First-principles data

1. the gas-phase oxidative addition Ir(C2H4)(acac) + HCl → IrH(C2H4)(acac)Cl, acac: acetylacetonate: ωB97X-D3(BJ) Hirshfeld charge on the Ir in the first reactant 0.18 e, Cl-H distance (reacting bond in the second reactant) 1.28 Å, Cl-H Mayer bond order (reacting bond in the second reactant) 0.99, Hirshfeld charge on the Cl in the second reactant -0.13 e
2. vapor-phase reaction of the acetylacetonate complex Ir(acac) with CH3OH yielding IrH(CH3O)(acac), acac: acetylacetonate: ωB97X-D3(BJ) Hirshfeld charge on the Ir in the first reactant 0.05 e, O-H distance (reacting bond in the second reactant) 0.96 Å, O-H Mayer bond order (reacting bond in the second reactant) 0.98, Hirshfeld charge on the O in the second reactant -0.26 e
3. the gas-phase oxidative addition Ir(Me-amd)(CO)2 + HCl → IrH(Me-amd)Cl(CO)2, Me-amd: N,N'-dimethylacetamidinate: ωB97X-D3(BJ) Hirshfeld charge on the Ir in the first reactant 0.06 e, Cl-H distance (reacting bond in the second reactant) 1.28 Å, Cl-H Mayer bond order (reacting bond in the second reactant) 0.99, Hirshfeld charge on the Cl in the second reactant -0.13 e
4. gas-phase oxidative addition Ir(EtCp) + HI → IrH(EtCp)I: ωB97X-D3(BJ) Hirshfeld charge on the Ir in the first reactant 0.04 e, I-H distance (reacting bond in the second reactant) 1.61 Å, I-H Mayer bond order (reacting bond in the second reactant) 0.99, Hirshfeld charge on the I in the second reactant -0.06 e